r²SCAN+U gives orthorhombic Ra2TiTcO6 (Amm2) an E_form of -2.84 eV per atom.
DFT (r2SCAN) gives rhombohedral AuCrS2 (R-3m) an E_form of -0.76 eV per atom.
r²SCAN+rVV10 predicts that Sn2Ge5Te2I10 (P-3m1) has an E_form of -0.30 eV per atom.
r²SCAN+U predicts that orthorhombic Pb2Mn7O9 (Amm2) has an E_form of -1.79 eV per atom.
r²SCAN+U+rVV10 predicts that trigonal molybdenum trichloride (P-31c) has an E_form of -1.31 eV per atom. In the lab, MoCl3 (phase not stated) shows a formation enthalpy of -92.5 kcal/mol (298 K).
DFT (r2SCAN) predicts that trigonal BaZr(PO4)2 (P-3m1) has an E_form of -3.07 eV per atom.
DFT (r2SCAN) gives rhombohedral Fe3Si4As3 (R-3m) an E_form of 0.03 eV per atom.
DFT (PBE) gives cubic CoNiBe2 (Fm-3m) an E_form of -0.41 eV per atom.
hybrid DFT (HSE06) predicts that triclinic PbAuF8 (P-1) has an E_form of -1.31 eV per atom.
DFT (r2SCAN) gives trigonal MgPd3HgIn (P3m1) an E_form of -0.54 eV per atom.
DFT (PBE) predicts that tetragonal La4Pb2Br (I-42d) has an E_form of -0.77 eV per atom.
r²SCAN+U predicts that rhombohedral NaCrVF6 (R3) has an E_form of -3.03 eV per atom.